- F6KNaV (space group No. 129): r²SCAN ΔHf -3.20 eV atom⁻¹